According to r2SCAN shifted to the HSE06 gap, ε-Bi2O3 in Pccn has a long-wavelength limit of the optical refractive index n∞ of 2.24, an ε∞ of 5.03, a refractive index at a wavelength of 589 nm of 2.34, a Δn(λ → ∞) of 0.117, an optical birefringence at 589 nm of 0.140 and an Abbe number of 17. Experiment gives Bi2O3 (P21/c) a refractive index of 2.48 (at 580 nm).